Simulation summary

At the DFT-LDA level, CrRh6Pd (#123) (remark: doubtful) shows a net spin moment of 0.08 μB/atom.
According to GGA-PBEsol, the (101) surface of IrNi4 (#87) (9.0-Å-thick slab) has a net spin moment of 0.45 μB/atom.
According to r2SCAN+rVV10, IrCoGa2 (P4/mmm) has a net spin moment of 0.14 μB/atom.
According to r2SCAN+rVV10, the (100) surface of MnAg3Se4 (#121) (5.8-Å-thick slab) has a net spin moment of 0.25 μB/atom.
According to HSE06 hybrid DFT, the (110) surface of Fe2Ni3Cu (#123) (7.0-Å-thick slab) (remark: doubtful: the run may have ended in a false, metastable or unconverged electronic or spin state) has a net spin moment of 1.47 μB/atom.
At the r2SCAN meta-GGA level, the (010) surface of WCo5Pt6 (#65) (11.3-Å-thick slab) shows a net spin moment of 0.84 μB/atom.
At the GGA-PBEsol level, the (11-20) surface of CsEuS2 (#166) (4.1-Å-thick slab) shows a net spin moment of 1.50 μB/atom.
According to r2SCAN meta-GGA, the (100) surface of MgPt2Ni (#139) (7.8-Å-thick slab) has a net spin moment of 0.32 μB/atom.
At the GGA-PBEsol level, the (010) surface of ZrMnP (Pnma) (3.6 Å film) shows a net spin moment of 0.65 μB/atom.
At the HSE06 hybrid DFT level, Co3Zn (P4/mmm) (remark: doubtful: the cells may be in different spin or electronic states, so their differences needn't come from the stated change) shows a net spin moment of 1.34 μB/atom.
According to r2SCAN+rVV10, the (010) surface of In2MnZr2S6 (#12) (16.3-Å-thick slab) (remark: not the ground state) has a net spin moment of 0.45 μB/atom.
According to GGA-PBEsol, Eu2RuH6 (#225) has a net spin moment of 1.55 μB/atom.
According to GGA-PBEsol, the (11-20) surface of KGeVCl6 (#149) (9.8-Å-thick slab) has a net spin moment of 0.22 μB/atom.
According to HSE06 hybrid DFT, NbFe (#221) has a net spin moment of 0.65 μB/atom.
At the r2SCAN+rVV10 level, a slab model of the (11-20) surface of TaTiSi2 (thickness ≈ 7 Å, indexed as {110} in the underlying cubic cell, Ge substituted for the outermost Si) shows a net spin moment of 0.13 μB/atom.
According to HSE06 hybrid DFT, the (010) surface of FeNb2O6 (#12) (7.5-Å-thick slab) has a net spin moment of 0.44 μB/atom.
At the DFT-LDA level, a freestanding sheet of MnSeTe (#156) (1L) shows a net spin moment of 0.76 μB/atom.
According to r2SCAN meta-GGA, Ti4Fe3Pd (#123) (remark: doubtful) has a net spin moment of 0.14 μB/atom.
At the r2SCAN meta-GGA level, the (10-10) surface of TiFeP (#189) (5.1-Å-thick slab) shows a net spin moment of 0.66 μB/atom.
According to r2SCAN meta-GGA, Co3Ni (#59) has a net spin moment of 1.51 μB/atom.
According to GGA-PBEsol, the (100) surface of RhNi (#141) (5.4-Å-thick slab) (remark: doubtful) has a net spin moment of 0.38 μB/atom.
At the r2SCAN meta-GGA level, the (100) surface of FeRh2Pt (#119) (5.7-Å-thick slab) shows a net spin moment of 1.37 μB/atom.
At the vdW-DF-C09 level, TaCo2 (#227) shows a net spin moment of 0.17 μB/atom.
According to r2SCAN+D3(BJ)-ATM, Cs4RhO4 (#12) has a net spin moment of 0.33 μB/atom.